DFT results

Formula & Space group & Method & E_f [eV atom⁻¹] \\
\hline
K2Cd4MnO16ClH8 & P21, No. 4 & r2SCAN & -1.14 \\